| formula | space group | system | theory | remark | surface energy σ [J m-2] |
|---|---|---|---|---|---|
| Pr2Ir3Al intermetallic | P6_3/mmc, No. 194 | (11-22) slab | DFT (r2SCAN) | - | 1.58 |
| titanium niobium oxide Ti3NbO | Pm-3m, No. 221 | (111) slab | DFT (r2SCAN) | - | 2.32 |
| LaNi2SbAs | P4/nmm, No. 129 | (101) slab, without spin polarization | DFT (r2SCAN) | - | 1.03 |
| LaMg2Cu9 intermetallic | P6_3/mmc, No. 194 | (10-11) slab | DFT (r2SCAN) | - | 1.39 |
| BaCu3Al2 intermetallic | Cmmm, No. 65 | (010) slab | DFT (r2SCAN) | - | 0.70 |
| yttrium iron telluride Y5Fe2Te2 | Cmcm, No. 63 | (001) slab | DFT (r2SCAN) | - | 0.55 |
| scandium rhenium oxide Sc3ReO | C2/m, No. 12 | (001) slab | DFT (r2SCAN) | - | 1.31 |
| NaScW2O8 | P2/c | (010) surface | DFT (r2SCAN) | - | 0.36 |
| InRe4C14O14I3 | P-1, No. 2 | (1-10) slab | r2SCAN+rVV10 | perhaps lowered by a distortion | 0.06 |
| scandium tin boride Sc3SnB | Pm-3m, No. 221 | (210) slab | DFT (PBEsol) | - | 1.82 |
| thorium niobium nitride ThNbN3 | Cmcm, No. 63 | (010) slab | DFT (r2SCAN) | - | 0.79 |
| lithium cadmium antimonide Li2CdSb | Fm-3m, No. 225 | (211) slab | r2SCAN+rVV10 | - | 0.59 |
| TaNb | Cmmm | (113) surface | DFT (r2SCAN) | - | 2.71 |
| In31TcTe16Se32 | Cm, No. 8 | (110) slab | r2SCAN+rVV10 | may be polar | 0.45 |
| zirconium gallium phosphide Zr4GaP | P4/mcc, No. 124 | (221) slab | r2SCAN+rVV10 | - | 2.28 |
| platinum copper silicide Pt4Cu3Si | I4/mmm, No. 139 | (114) slab | DFT (r2SCAN) | - | 1.54 |
| Y8C3O2 | C2/m, No. 12 | (310) slab | DFT (LDA) | - | 1.26 |
| rock-salt CrN | - | (210) slab | DFT (r2SCAN) | - | 2.46 |
| Hg2CdTeSe2 | Cmc21 | (310) surface | r2SCAN+rVV10 | - | 0.29 |
| K3BiAs6Se12 | P-3 | (0001) surface | DFT (r2SCAN) | - | 0.14 |
| plutonium antimonide PuSb3 | C2/m, No. 12 | (100) slab | DFT (r2SCAN) | - | 0.40 |
| Y2Co2Si2C | C2/m | (20-3) surface | DFT (r2SCAN) | - | 1.83 |
| Y7GaCr8Te8O48 | P-1, No. 2 | (001) slab | r2SCAN+U | - | 1.47 |
| NdZn3V4O12 | Im-3 | (100) surface | DFT (r2SCAN) | - | 1.34 |